HSE06 on r2SCAN geometries run on low-density non-crystalline InGaZnO4 (mass density 5.53 g/cm³), O atom (neighbours Ga at 1.92 Å (which has 4 O), Zn at 1.98 Å (4 O), In at 2.27 Å (4 O), In at 2.33 Å (6 O); 3.16 Å from the defect) at an O vacancy (charge +1; the missing O was bonded to 1 In, 1 Ga and 1 Zn; nearest metals In at 2.3 Å, Zn at 2.3 Å, Ga at 2.6 Å, Zn at 3.2 Å and Zn at 3.4 Å) (remark: a learned potential made the glass; it may ionize in a larger cell) finished: net s spin on the atom (in its PAW sphere) = 0.009 electrons, net p spin on the atom (in its PAW sphere) = 0.038 electrons